First-principles data

crystal; system; functional; remark; result
gas-phase dissociation tBuCOOH⁺ → (CH3)3CCO⁺ + OH; parent molecule: pivalic acid; ωB97M-V//ωB97X-D3(BJ); not checked against measurements; 0 K dissociation energy 1.19 eV
CoAl(110) slab with Al/Co termination and a CH3C adsorbate layer; 0.91 nm² of surface per periodic cell; r2SCAN+rVV10//rev-vdW-DF2; "not checked against measurements; the program warned about an electronic state; the slab's lower magnetic state isn't used"; "adsorbate formation energy averaged over the layer, 5.5 nm⁻², with chemical potentials set by CH4(g) and H2(g) 1.41 eV; adsorbate formation energy averaged over the layer, 6.6 nm⁻², with chemical potentials set by CH4(g) and H2(g) 1.53 eV; adsorbate formation energy averaged over the layer, 7.7 nm⁻², with chemical potentials set by CH4(g) and H2(g) 1.72 eV; adsorbate formation energy averaged over the layer, 8.8 nm⁻², with chemical potentials set by CH4(g) and H2(g) 1.88 eV"